{"formula": "KYHf2O6", "sg": "Amm2", "xc": "revPBE", "ΔE_f [eV atom⁻¹]": -3.08}
{"formula": "LaNi2PbS6", "sg": "Fm-3m", "xc": "PET-OMat-S (machine-learned potential)", "ΔE_f [eV atom⁻¹]": -0.55}
{"formula": "LiO6Os2Rb2", "sg": "R-3", "xc": "GGA-PBEsol", "remark": "doubtful: it includes the strain energy of another functional's geometry", "ΔE_f [eV atom⁻¹]": -1.29}
{"formula": "Be4PbSSe4", "sg": "Imm2", "xc": "PET-MAD-S 1.6 (machine-learned potential)", "ΔE_f [eV atom⁻¹]": -0.78}
{"formula": "N4Nb3Ta", "sg": "C2/m", "xc": "r²SCAN", "ΔE_f [eV atom⁻¹]": -1.15}
{"formula": "Co3Fe4Ni", "sg": "Im-3m", "xc": "DFT-LDA", "remark": "doubtful: it includes the strain energy of another functional's geometry", "ΔE_f [eV atom⁻¹]": 0.08}
{"formula": "manganous chloride", "case": "two-dimensional (2D) nanosheet", "xc": "GGA-PBEsol", "remark": "not the ground state", "ΔE_f [eV atom⁻¹]": -1.08}
{"formula": "Cd2InPd", "sg": "F-43m", "xc": "MACE-MPA-0 (machine-learned potential)", "ΔE_f [eV atom⁻¹]": -0.15}